We ran AM05 on GeSnO₃ (space group Amm2, #38) (pressure: 7.5 GPa) and found that its theoretical band gap is 1.46 eV.

We ran GW (G0W0 from PBE) on rutile ZnF₂ and found that its theoretical band gap is 6.89 eV. In the lab, it shows a band gap of 7.0 eV.

When Bi₂RuFeO₆ (bismuth ruthenium iron oxide) (space group R3, #146) is calculated with GGA-PBEsol, the spin polarisation near the Fermi level is 21.78 % and the largest spin moment on one atom is 3.598 μB.

We ran GGA-PBEsol on Fe₃SO₆ (space group R3, #146) (pressure: 10 GPa) and found that its volume is 10.1 Å³ per atom.

When Mg2CdZn3Se6 (space group P3m1) is calculated with PBE0@PBE, the theoretical smallest direct gap is 2.794 eV.

We ran PET-OMat-S (machine-learned potential) on hcp Ni (space group P63/mmc) and found that its shear modulus (Hill average) is 77.28 GPa, its Young's modulus (Hill average) is 205.8 GPa, its elastic constant C11 is 327.6 GPa, its elastic constant C12 is 153.9 GPa, its elastic constant C13 is 127.0 GPa and its elastic constant C33 is 361.3 GPa. In the lab, Ni (Fm-3m) shows a shear modulus of 77 GPa (approximate) and a Young's modulus of 214 GPa (cold drawn).

We ran GW (G0W0 from PBE) on ZnSiN₂ (space group P3m1, #156) (+3.6% (0001) biaxial strain, out-of-plane dimension fixed) and found that its theoretical smallest direct gap is 1.131 eV.

We ran PET-MAD-S 1.6 (machine-learned potential) on 24R-SiC (space group R3m, #160) (biaxially strained by +2.4% in the (101̄0) plane) and found that its energy relative to the unstrained cell is 17.80 meV/atom and its mean in-plane stress, positive in tension is 11.22 GPa.

We ran PBE+D3(BJ) on GeSSe (space group P3̄m1, #164) and found that its elastic constant C33 is 33.12 GPa and its elastic constant C44 is 10.37 GPa.

When ordered Si₂.₅Ge₀.₅N₄ (space group Pm, #6) is calculated with PBE0@PBE, the theoretical band gap is 6.17 eV.

We ran DFT-LDA on GeBiSbTe₄ (space group R3m, #160) and found that its volume is 30.4 Å³ per atom.

We ran GGA-PBE on Ag5PS4Cl2 (space group Amm2) and found that its formation energy is -0.29 eV per atom.